According to r2SCAN, cubic perovskite RbPaO3 has a magnetic moment of 0.0 μB/atom.
At the HSE06 level, strontium diazide (Fddd) shows a calculated least direct gap of 5.00 eV and a calculated band gap with spin-orbit coupling of 4.96 eV.
According to r2SCAN, TaAu4 (I4/m) has a volume of 17 Å³/atom.
According to HSE06, NdZn3P3 (P63/mmc) has a volume of 20 Å³/atom.
According to r2SCAN+rVV10, stannite Cu2CdSiTe4 (I-42m) has a lattice thermal conductivity along a at 300 K by the Boltzmann equation in r2SCAN of 5.43 W/(m K), a lattice thermal conductivity along b at 300 K by the Boltzmann equation in r2SCAN of 5.43 W/(m K), a lattice thermal conductivity along c at 300 K by the Boltzmann equation in r2SCAN of 4.25 W/(m K), a free path beyond which half of the heat is carried at 300 K by the Boltzmann equation in r2SCAN of 116.9 nm, a mean lattice thermal conductivity with one isotope of each element at 300 K by the Boltzmann equation in r2SCAN of 5.11 W/(m K) and a share of the heat-carrying phonons' scattering that is by four-phonon collisions at 300 K by the Boltzmann equation in r2SCAN of 17.5 %.
According to r2SCAN, Sc5Se5S(101) surface (C2/m) has a surface energy of 0.5 J/m2.
According to r2SCAN, TbCoB (P4/nmm) (remark: 4f moments left out) has a magnetic moment of 0.0 μB/atom.
At the r2SCAN level, spinel CuCr2Te4(210) surface shows a surface energy of 0.6 J/m2.
According to r2SCAN, for the best-conducting or the mean polarisation, Fe5Ni (Cmmm) (remark: above a zero of ε1 at 7.08 eV that is too damped to count) has an energy of the lowest plasmon for the best-conducting or the mean polarisation of 16.04 eV.
At the HSE06 level, NaLaScSbO6 (P2_1) shows a formation energy of -2.7 eV/atom.
At the HSE06 level, BaMgO2 (P3_121) shows a formation energy of -2.6 eV/atom.
At the r2SCAN level, orthorhombic dicobalt phosphide(001) surface shows a surface energy of 2.0 J/m2.
At the r2SCAN+U with the gap of HSE06 level, Sr2Mo3O8 (P63mc) shows a shortest wavelength at which a waveguide's dispersion is anomalous of 820 nm.
At the r2SCAN level, MgHg2Te3 (Cc) shows a lattice thermal conductivity in its best direction at 300 K by the Boltzmann equation in r2SCAN of 0.60 W/(m K).
At the rev-vdW-DF2 level, Pr3Nd2N4 (P-3m1) shows a volume of 20 Å³/atom.
According to r2SCAN+rVV10, La4InSb2(100) surface (I-42d) has a surface energy of 0.9 J/m2.
According to r2SCAN, the (112) surface of Sc2Co2Al (Immm) has a surface energy of 1.6 J/m2.
According to ensemble Monte Carlo (on r2SCAN's valleys corrected by HSE06), MgZn2P2 (P-3m1) (remark: with couplings borrowed from higher states) has a mean velocity of electrons over their first 50 nm at 100 kV/cm of 1.46 10⁷ cm/s and a drift velocity of electrons at 100 kV/cm of 1.34 10⁷ cm/s.
According to r2SCAN, the (100) surface of Zn4Se3S (P-43m) has a surface energy of 0.6 J/m2.
According to r2SCAN, LaScSi3 (Cmcm) has a formation energy of -0.7 eV/atom.
At the r2SCANh level, Zn2Ge3O8 (P4_332) shows a calculated band gap of 4.4 eV.
According to r2SCAN, Hf5Bi4 (I4/m) has a largest atomic moment of 0.45 μB, a magnetisation of 0.10 T and a size of the spin polarisation at Fermi level of 17 %.
According to PBEsol with ACBN0's U's, rhombohedral calcium monouranate has a calculated band gap by ACBN0 of 2.87 eV.
According to r2SCAN+rVV10, LaRhIn2 (Cmcm) has a density of 8.56 g/cm³, an energy above competing phases of -48 meV/atom, a cohesive energy of 4.61 eV/atom and a states at Fermi level of 0.40 per eV per atom.